{"compound": "La4Zn3Al", "space_group": "R-3m, no. 166", "method": "r²SCAN", "CIELAB lightness L*": 83, "a*": -3, "b* value": -2, "C*ab": 4}
{"compound": "LaCoRuO6", "space_group": "P312, no. 149", "method": "r2SCAN+U", "CIELAB lightness L*": 55, "a*": 14, "b* value": 1, "C*ab": 14}
{"compound": "Tb2PtAl6Si4", "space_group": "R-3m, no. 166", "method": "r²SCAN", "CIELAB lightness L*": 78, "a*": 1, "b* value": 7, "C*ab": 7}
{"compound": "Ba3Ag2P4", "space_group": "C2/m", "method": "r2SCAN+rVV10", "CIELAB lightness L*": 65, "a*": -3, "b* value": -2, "C*ab": 4}
{"compound": "Sc3Rh2Zn", "space_group": "P4/mmm, no. 123", "method": "r²SCAN", "CIELAB lightness L*": 73, "a*": 5, "b* value": 12, "C*ab": 13}
{"compound": "YMgPdAu", "space_group": "F-43m, no. 216", "method": "r²SCAN", "CIELAB lightness L*": 84, "a*": 6, "b* value": 31, "C*ab": 32}
{"compound": "Ba4AgZn", "space_group": "P4/mmm, no. 123", "method": "r2SCAN+rVV10", "CIELAB lightness L*": 75, "a*": 2, "b* value": 6, "C*ab": 6}
{"compound": "C15 ScCo2", "method": "r²SCAN", "CIELAB lightness L*": 81, "a*": 2, "b* value": -1, "C*ab": 2}